First-principles data

Compound  Symmetry  System  observed  Theory  Result
Ni3InSn2  P6/mmm  +3% biaxial strain in the (0001) plane  -  PBEsol  lowest ω_opt(Γ) (< 0 if imaginary) 85.26 cm-1
Cd3Zn2S4Te  R3m  -  -  PET-MAD-S 1.6 (machine-learned potential)  lowest ω_opt(Γ) (< 0 if imaginary) 28.87 cm-1
Ag₇Sn  Fm3̄m  -  -  HSE12  lowest ω_opt(Γ) (< 0 if imaginary) 65.95 cm-1
Au₂In₃Ag  P4̄m2  -  -  PBEsol  lowest ω_opt(Γ) (< 0 if imaginary) 42.91 cm-1; basal-plane ρ_e-ph at room temperature 9.829 micro-ohm cm; ρ_ph(300 K) along c 11.43 micro-ohm cm; λ 0.496; electron MFP at room temperature 10.98 nm
AcRhH₆  R3̄m  -  -  r²SCAN  lowest ω_opt(Γ) (< 0 if imaginary) 81.36 cm-1
Pd₂RhIn₃  P3̄m1  -  -  SevenNet-0 (machine-learned potential)  lowest ω_opt(Γ) (< 0 if imaginary) 61.43 cm-1
Nb₃Te₄  P6₃/m  -  -  PET-MAD-S 1.6 (machine-learned potential)  lowest ω_opt(Γ) (< 0 if imaginary) 49.10 cm-1
ScTiV₂P₂  I4mm  at the lattice parameters of ScZrV₂P₂  -  PBEsol  lowest ω_opt(Γ) (< 0 if imaginary) 179.1 cm-1
Lu₄Ir₂AgAuC₂  I4/mmm  shear strain of +2.25% between the [100] and [001] directions  -  r²SCAN  lowest ω_opt(Γ) (< 0 if imaginary) -28.31 cm-1
Fe3Ge  Fm-3m  +3% biaxial strain in the (110) plane  -  MACE-MPA-0 (machine-learned potential)  lowest ω_opt(Γ) (< 0 if imaginary) 170.8 cm-1
MgHg3S3Se  R3m  -  -  PET-OMAD-S (machine-learned potential)  lowest ω_opt(Γ) (< 0 if imaginary) 20.06 cm-1
rock-salt CaO  -  +0.8% uniaxial deformation along [110]  unstrained CaO (lime, cubic, Fm-3m): refractive index 1.84 (at 589 nm); unstrained CaO (rock salt, Fm-3m): electronic permittivity 3.4  r2SCAN+D3(BJ)  lowest ω_opt(Γ) (< 0 if imaginary) 285.4 cm-1; ε_∞ (isotropic average) 3.527; long-wavelength refractive index n_∞ averaged over polarisation directions 1.878